First-principles data

Compound & System & Theory & Remark & Vertical level above valence band of In0.5Ga0.5As (charge +2 to +1) [eV] & Relaxation energy after the vertical transition (charge +2 to +1) [eV] & Mass-weighted displacement ΔQ between the charge states (+2/+1) [amu^½ Å] \\
\hline
V_In near the In$_{0.5}$Ga$_{0.5}$As/InP(001) interface, with the In$_{0.5}$Ga$_{0.5}$As pseudomorphic & distance from interface 1 into In$_{0.5}$Ga$_{0.5}$As = 2.2 Å, 4 bonds to As & HSE06 & one site in one model; one charge is only metastable; the defect moves or rebonds away from this site; this method missed its lab check; includes rebonding & 0.21 & 0.61 & 7.5 \\